{"formula": "InS (indium monosulfide)", "sg": "I4/mcm, No. 140", "case": "under uniaxial strain of -0.75% in the [110] direction", "xc": "DFT-LDA", "energy relative to the unstrained cell [meV/atom]": 0.183, "uniaxial stress, positive in tension [GPa]": -0.294}
{"formula": "ordered InSb0.5As0.5", "sg": "P-4m2, No. 115", "case": "(001) in-plane biaxial strain of +2%", "xc": "GGA-PBE", "energy relative to the unstrained cell [meV/atom]": 4.281, "mean in-plane stress, positive in tension [GPa]": 1.063}